formula; system; theory; remark; core-level Ge 2p binding-energy shift (relative to the perfect crystal) [eV]
Ge; P_{Ge}–V_{Ge} center, at the measured lattice, charge -3, atom: Ge with 1 P at 2.38 Å and 3 Ge at 2.45 to 2.48 Å, 2.4 Å from the defect; HSE06 ΔSCF on r²SCAN geometries; "such values missed their lab check; one k-point can split like atoms by about 0.3 eV"; -0.29